Calculated properties

With HSE, we obtain for Sc substituting for Hf (site 2 of 2) in Hf4CaSr3O12 in #6 (site fraction 1/8) a calculated largest E_g near the Fermi energy of 5.493 eV, a calculated energy gap between occupied and unoccupied states of 0.310 eV, a net spin magnetization integrated over the cell of 1 μ_B and a maximum spin magnetic moment on a single atom of 0.317 μ_B. Calculations on a (100) slab of CuAsSe2 in #33 (slab thickness = 11.4 Å) with r2SCAN+D3(BJ) yield an ionization potential of 4.9 eV. Calculations on Hf substituting for Sr in SrZrO3 in Pnma (1 in 8) with GGA-PBEsol yield an energy of substitution of 3.7 eV. With GGA-PBEsol, we obtain for Y6PbGe3Si4 in P1 a formation enthalpy of -0.8 eV per atom. With r²SCAN, we obtain for Cd substituting for Cu (site 1 of 2) in Ti8MnCu3 in P4/mmm (1 in 12) an energy of substitution of 0.6 eV. With GGA-PBEsol, we obtain for a neutral Bi-on-Au antisite (site 2 of 2) in AuBiO2 in C2/m (32-atom cell) (remark: doubtful) a net spin magnetization integrated over the cell of 0.122 μ_B. With r²SCAN, we obtain for In substituting for Ag (site 1 of 4) in AlCu3Ag4 in #160 (site fraction 1/16) an average DOS within approximately ±0.4 eV of the Fermi level of 0.271 states/eV per atom. Calculations on Si substituting for C (site 1 of 2) in TaNb2C3 in C2/m (1 in 18) with GGA-PBEsol yield an energy of substitution of 3.2 eV. With HSE, we obtain for Cd substituting for Al (3-fold site) in Mg3FeAl9Si5 in P-62m (1 in 18) (remark: doubtful: it includes the strain energy of another functional's geometry) an energy of substitution of 1.0 eV. With r²SCAN, we obtain for As substituting for Se (site 1 of 4) in Zn3Se2Te in #156 (site fraction 1/16) a lattice parameter along the a axis of 4.096 Å, a length of lattice vector c of 20.33 Å, an avg. dopant–NN distance (4 neighbors) of 2.405 Å and a change in cell volume per atom of -0.225 %. Calculations on the (11-20) surface of YAuSi in P-6m2 (10.7 Å film) with MS1 yield an average DOS within approximately ±0.2 eV of the Fermi level of 0.413 states/eV per atom. Calculations on WV2B6 in #191 with GGA-PBEsol yield a c44 of 203.6 GPa, a Hill-averaged Poisson ratio of 0.224, a longitudinal wave speed c_L in a polycrystal of 8.646 km/s, a shear sound speed (polycrystalline) of 5.159 km/s and a Debye temperature from elastic constants of 847.5 K.